Ta2CrFe3 [R-3m] by r2SCAN meta-GGA → single-crystal elastic constant C11 360 GPa, single-crystal elastic constant C12 142 GPa, single-crystal elastic constant C13 114 GPa, single-crystal elastic constant C33 336 GPa, single-crystal elastic constant C44 90.1 GPa, single-crystal elastic constant C14 14.0 GPa
MgPt6Al8 [R-3] by r2SCAN meta-GGA → single-crystal elastic constant C11 247 GPa, single-crystal elastic constant C12 106 GPa, single-crystal elastic constant C13 104 GPa, single-crystal elastic constant C33 295 GPa, single-crystal elastic constant C44 79.5 GPa, single-crystal elastic constant C14 -0.3 GPa
CoNi [C2] by r2SCAN meta-GGA → single-crystal elastic constant C11 364 GPa, single-crystal elastic constant C12 187 GPa, single-crystal elastic constant C13 131 GPa, single-crystal elastic constant C22 358 GPa, single-crystal elastic constant C23 120 GPa, single-crystal elastic constant C33 407 GPa
CuC10N2H6I4Br2 [No. 2] by r2SCAN+rVV10 → single-crystal elastic constant C44 6.6 GPa, single-crystal elastic constant C55 9.3 GPa, single-crystal elastic constant C66 5.8 GPa, single-crystal elastic constant C14 -0.3 GPa, single-crystal elastic constant C15 -7.6 GPa, single-crystal elastic constant C16 -4.1 GPa
CaMg2CrN4 [Pmn21] by r2SCAN meta-GGA → single-crystal elastic constant C11 194 GPa, single-crystal elastic constant C12 122 GPa, single-crystal elastic constant C13 100 GPa, single-crystal elastic constant C22 164 GPa, single-crystal elastic constant C23 68.8 GPa, single-crystal elastic constant C33 171 GPa
C16H10CoN12 [No. 12] by r2SCAN+rVV10 → single-crystal elastic constant C11 41.8 GPa, single-crystal elastic constant C12 19.4 GPa, single-crystal elastic constant C13 5.9 GPa, single-crystal elastic constant C22 40.9 GPa, single-crystal elastic constant C23 -0.3 GPa, single-crystal elastic constant C33 23.7 GPa
Cu3ScS3 [No. 148] by r2SCAN meta-GGA → single-crystal elastic constant C11 151 GPa, single-crystal elastic constant C12 64.1 GPa, single-crystal elastic constant C13 53.5 GPa, single-crystal elastic constant C33 159 GPa, single-crystal elastic constant C44 39.7 GPa, single-crystal elastic constant C14 1.3 GPa
Gd3(BO3)S3 [No. 2] by r2SCAN meta-GGA → single-crystal elastic constant C45 3.6 GPa, single-crystal elastic constant C46 1.6 GPa, single-crystal elastic constant C56 -2.7 GPa
RhPS4 [No. 2] by r2SCAN+rVV10 → single-crystal elastic constant C45 1.7 GPa, single-crystal elastic constant C46 0.5 GPa, single-crystal elastic constant C56 4.4 GPa
BaSr2Ga4 [Immm] by r2SCAN meta-GGA → single-crystal elastic constant C11 74.4 GPa, single-crystal elastic constant C12 19.1 GPa, single-crystal elastic constant C13 20.2 GPa, single-crystal elastic constant C22 61.5 GPa, single-crystal elastic constant C23 27.9 GPa, single-crystal elastic constant C33 50.9 GPa
BiB2O4(OH) [No. 144] by r2SCAN meta-GGA → single-crystal elastic constant C11 193 GPa, single-crystal elastic constant C12 55.0 GPa, single-crystal elastic constant C13 65.4 GPa, single-crystal elastic constant C33 149 GPa, single-crystal elastic constant C44 40.0 GPa, single-crystal elastic constant C14 -0.3 GPa
Co2PtSe4 [No. 227] by r2SCAN meta-GGA → single-crystal elastic constant C11 147 GPa, single-crystal elastic constant C12 105 GPa, single-crystal elastic constant C44 39.8 GPa
Sr5As4 [No. 64] by r2SCAN+rVV10 → single-crystal elastic constant C44 21.3 GPa, single-crystal elastic constant C55 32.2 GPa, single-crystal elastic constant C66 15.6 GPa
Ni6PdO8 [No. 225] by r2SCAN+U → single-crystal elastic constant C11 319 GPa, single-crystal elastic constant C12 110 GPa, single-crystal elastic constant C44 81.4 GPa
scheelite-type YAsO4 by r2SCAN meta-GGA → single-crystal elastic constant C11 278 GPa, single-crystal elastic constant C12 130 GPa, single-crystal elastic constant C13 101 GPa, single-crystal elastic constant C33 228 GPa, single-crystal elastic constant C44 71.9 GPa, single-crystal elastic constant C66 98.8 GPa
Mn2TiS6 [No. 164] by r2SCAN+rVV10 → single-crystal elastic constant C11 152 GPa, single-crystal elastic constant C12 28.6 GPa, single-crystal elastic constant C13 13.1 GPa, single-crystal elastic constant C33 34.3 GPa, single-crystal elastic constant C44 12.1 GPa, single-crystal elastic constant C14 -4.7 GPa